Calculated properties

[HSE06 + transition-state theory with a kT/h prefactor] Si dangling bond back-bonded to two O atoms and one Si atom near the SiO2/Si0.75Ge0.25(110) interface (Si0.75Ge0.25 strained to Si), 1.4 Å into the amorphous SiO2 from interface 1, total charge 0, reaction: Si• + HF → Si-F + H (remark: one path at one site in one model; not checked against measurements): log10 of the zero-point-corrected forward rate per second (at 125 °C) = 3.4, log10 of the zero-point-corrected forward rate per second (at 400 °C) = 7.5, log10 of the zero-point-corrected reverse rate per second (at 125 °C) = -11.1, log10 of the zero-point-corrected reverse rate per second (at 400 °C) = -1.0
[r²SCAN+rVV10 + transition-state theory with a kT/h prefactor] a regular Si-N bond near the interface of nitrided SiO2 on Si(001), 1.5 Å into the amorphous SiO2 from interface 1, total charge 0, reaction: Si-N + H2O → Si-OH + H-N (remark: one path at one site in one model; not checked against measurements): log10 of the zero-point-corrected forward rate per second (at 125 °C) = -0.9, log10 of the zero-point-corrected forward rate per second (at 400 °C) = 5.0, log10 of the zero-point-corrected reverse rate per second (at 125 °C) = 1.5, log10 of the zero-point-corrected reverse rate per second (at 400 °C) = 6.4
[HSE06 + transition-state theory with a kT/h prefactor] a-Al2O3/a-In3GaZn2O8 interface with a nearby oxygen vacancy, 1.7 Å into the amorphous In3GaZn2O8 from interface 2, total charge +2, reaction: H in the O vacancy + H on a nearby anion → the vacancy + H2 (remark: one path at one site in one model; may include a change elsewhere in the stack; not checked against measurements): log10 of the zero-point-corrected forward rate per second (at 125 °C) = -3.8, log10 of the zero-point-corrected forward rate per second (at 400 °C) = 3.3
[HISS + transition-state theory with a kT/h prefactor] Si DB with three Si nearest neighbours near the interface of Si(001)/SiO2/HfO2, 0.4 Å into the Si from interface 1, the upper (001) face of Si against SiO2, total charge +1, reaction: Si-H + H on an anion → bare Si + H2 (remark: one path at one site in one model; the reactants have a lower arrangement; the same calculation in HSE06 missed its lab check): log10 of the zero-point-corrected forward rate per second (at 125 °C) = -1.5, log10 of the zero-point-corrected forward rate per second (at 400 °C) = 4.6
[HSE06 + transition-state theory with a kT/h prefactor] a-SiO2/a-InGaZnO4 interface with a nearby oxygen vacancy, 5.9 Å into the amorphous SiO2 from interface 2, total charge 0, reaction: Si-Si + H2 → Si-H + H-Si (remark: one path at one site in one model; may include a change elsewhere in the stack; not checked against measurements): log10 of the zero-point-corrected forward rate per second (at 125 °C) = -20.1, log10 of the zero-point-corrected forward rate per second (at 400 °C) = -6.4, log10 of the zero-point-corrected reverse rate per second (at 125 °C) = -11.7, log10 of the zero-point-corrected reverse rate per second (at 400 °C) = -1.4
[HSE06 + transition-state theory with a kT/h prefactor] a regular Si-O bond near the interface of nitrided SiO2 on 4H-SiC(11-20), 0.7 Å into the amorphous SiO2 from interface 1, total charge 0, reaction: Si-O + HF → Si-F + H-O (remark: one path at one site in one model; an end point may not be fully relaxed; not checked against measurements): log10 of the zero-point-corrected forward rate per second (at 125 °C) = -0.3, log10 of the zero-point-corrected forward rate per second (at 400 °C) = 5.3
[r²SCAN + transition-state theory with a kT/h prefactor] a-HfO2/a-InGaZnO4 interface with a nearby oxygen vacancy, 6.3 Å into the amorphous InGaZnO4 from interface 1, total charge +1, reaction: H in the O vacancy → the vacancy + H on a nearby anion (remark: one path at one site in one model; not checked against measurements): log10 of the zero-point-corrected forward rate per second (at 125 °C) = -3.3, log10 of the zero-point-corrected forward rate per second (at 400 °C) = 3.6, log10 of the zero-point-corrected reverse rate per second (at 125 °C) = -4.4, log10 of the zero-point-corrected reverse rate per second (at 400 °C) = 2.9
[HSE06 + transition-state theory with a kT/h prefactor] a-HfO2/a-InGa3Zn2O8 interface with a nearby oxygen vacancy, 5.5 Å into the amorphous HfO2 from interface 2, total charge +1, reaction: H in the O vacancy → the vacancy + H on a nearby anion (remark: one path at one site in one model; not checked against measurements): log10 of the zero-point-corrected forward rate per second (at 125 °C) = -14.4, log10 of the zero-point-corrected forward rate per second (at 400 °C) = -3.0
[r²SCAN + transition-state theory with a kT/h prefactor] threefold-coordinated Ge atom bonded to two Ge and one O, close to the GeO2/Ge(001) interface, 0.9 Å into the Ge from interface 1, total charge +1, reaction: Ge-H → bare Ge + H in a nearby bond (remark: one path at one site in one model; more than one step, with one saddle converged; a carrier stays in the bands, so the reacting atoms have another charge; not checked against measurements): log10 of the zero-point-corrected forward rate per second (at 125 °C) = -9.0, log10 of the zero-point-corrected forward rate per second (at 400 °C) = 0.2, log10 of the zero-point-corrected reverse rate per second (at 125 °C) = 6.3, log10 of the zero-point-corrected reverse rate per second (at 400 °C) = 9.3
[HSE06 + transition-state theory with a kT/h prefactor] N(Si)2 dangling-bond defect near the Si(001)/Si4O5N2 interface, 3.7 Å into the amorphous Si4O5N2 from interface 2, total charge 0, reaction: N-H → bare N + H on a nearby anion (remark: one path at one site in one model; not checked against measurements): log10 of the zero-point-corrected forward rate per second (at 125 °C) = -23.1, log10 of the zero-point-corrected forward rate per second (at 400 °C) = -8.2, log10 of the zero-point-corrected reverse rate per second (at 125 °C) = 9.5, log10 of the zero-point-corrected reverse rate per second (at 400 °C) = 11.1